With r2SCAN+D3(BJ), we obtain for C6Al2Cl10N2Se4 (space group P-1) a volume of 23 Å³ per atom.